When the carbon–carbon complex (C(O)–C(O)) in α-aluminum(III) oxide (q = +1, point group C1) is calculated with r²SCAN, the C-C bond distance at the defect site is 1.328 Å and the total magnetic moment (spin contribution) is 1 μB.
We ran PBEsol at r2SCAN's lattice on As on Si's site next to interstitial C in 4H-SiC [P63mc] (4H polytype, charge 0, Cs symmetry) and found that its C-C bond distance at the defect site is 1.401 Å.
We ran r2SCAN+rVV10 on a C atom (in C6H7N; bonded to 2 C and N) of reacted aniline (bonded to the surface, from which H2S came loose) on zinc-blende ZnS(110), with one H2S for each top Zn, a third of them split into SH and H (coverage 0.82 per nm²) (remark: the surface is metastable, as it has a lower form; other products may be lower) and found that its interatomic distance between bonded C atoms is 1.39 Å, its d_C-N is 1.44 Å and its height z (z = 0 at the top heavy atom of the adsorbate-free surface) is 0.9 Å.
When interstitial C next to interstitial C in C [Fd-3m] (charge 0, C1 symmetry) is calculated with RPBE at r2SCAN's lattice (remark: the defect has a further local mode, which wasn't calculated), the shortest C–C bond length at the defect is 1.292 Å and the 4th-shortest C-C bond length at the defect is 1.383 Å.